Computed values

Within DD-PBE0, H_i in low-density a-InGaZnO$_4$ (ρ = 4.75 g/cm³) (N = 168 atoms, sample 4, E$_F$ − E$_{CBM}$ = 0, with respect to ½H$_2$) (remark: a learned potential made the glass; the activation energy is too high, to judge by measurements) is found to have a lowest formation energy plus long-range migration barrier (charge +1) of 1.22 eV.